thermal ALD of TiSi2 on Si-terminated C49-TiSi2(021) (axes a < c < b) from Ti(N(CH3)2)2Cl2, then SiCl4, then H2, doses: 10 Pa for 2 s then 100 Pa for 10 s then 100 Pa for 10 s, with 5 s purges by a mean-field microkinetic model on r2SCAN+rVV10//rev-vdW-DF2 (worse than guessing on published processes) (remark: this model missed its lab check; growth from the precursor alone may be false; the model has no sink for the precursor's carbon, so any that stays limits growth; no growth of TiSi2, with solid TiN favoured; that may be false, as this functional puts deposition too far uphill) => net Si GPC at 100 °C 0.00 atoms/nm², net Ti GPC at 100 °C 0.00 atoms/nm², net Si GPC at 300 °C 0.023 atoms/nm², net Ti GPC at 300 °C 0.029 atoms/nm²
thermal ALD of TaSi2 on Si-terminated TaSi2(10-12) from Ta((CH3)3CN)(N(CH3)2)3, then SiCl4, then H2, doses: 10 Pa for 2 s then 100 Pa for 10 s then 100 Pa for 10 s, with 5 s purges by a mean-field microkinetic model on rev-vdW-DF2 (worse than guessing on published processes) (remark: this model missed its lab check; growth from the precursor alone may be false; the model has no sink for the precursor's carbon, so any that stays limits growth; some by-products' volatility is assumed; saturation is unsure, as dense layers rebuild the surface; no growth of TaSi2, with solid Si3N4 favoured; that may be false, as this functional puts deposition too far uphill; not yet steady) => net Si GPC at 400 °C 0.038 atoms/nm², net Ta GPC at 400 °C 0.019 atoms/nm²
thermal ALD of TiSi on Si-terminated TiSi(210) (axes b < c < a) from TiCpCl3, then SiH4, doses: 10 Pa for 2 s then 100 Pa for 10 s, with 5 s purges by a mean-field microkinetic model on r2SCAN+rVV10//rev-vdW-DF2 (worse than guessing on published processes) (remark: this model missed its lab check; the model has no sink for the precursor's carbon, so any that stays limits growth; some by-products' volatility is assumed; no growth of TiSi, with solid SiC favoured; that may be false, as this functional puts deposition too far uphill) => net Si GPC at 100 °C 0.00 atoms/nm², net Ti GPC at 100 °C 0.00 atoms/nm², net Si GPC at 200 °C 0.00 atoms/nm², net Ti GPC at 200 °C 0.00 atoms/nm², net Si GPC at 300 °C 0.00 atoms/nm², net Ti GPC at 300 °C 0.00 atoms/nm²
thermal ALD of ZrSi2 on Si-terminated ZrSi2(021) (axes c < a < b) from Zr(N(CH3)2)3Cp, then Si2Cl6, then H2, doses: 10 Pa for 2 s then 100 Pa for 10 s then 100 Pa for 10 s, with 5 s purges by a mean-field microkinetic model on optB88-vdW//rev-vdW-DF2 (worse than guessing on published processes) (remark: this model missed its lab check; the model has no sink for the precursor's carbon, so any that stays limits growth; no growth of ZrSi2, with solid ZrN favoured; that may be false, as this functional puts deposition too far uphill; not yet steady) => net Si GPC at 300 °C 0.00 atoms/nm², net Zr GPC at 300 °C -0.0053 atoms/nm²
thermal ALD of Ti5Si3 on Si/Ti-terminated Ti5Si3(0001) from TiCl4, then Si2Cl6, then H2, doses: 10 Pa for 2 s then 100 Pa for 10 s then 100 Pa for 10 s, with 5 s purges by a mean-field microkinetic model on optB88-vdW//rev-vdW-DF2 (worse than guessing on published processes) (remark: this model missed its lab check; some by-products' volatility is assumed; no growth of Ti5Si3, with solid TiCl3 favoured; that may be false, as this functional puts deposition too far uphill) => net Si GPC at 100 °C 0.00 atoms/nm², net Ti GPC at 100 °C 0.00 atoms/nm²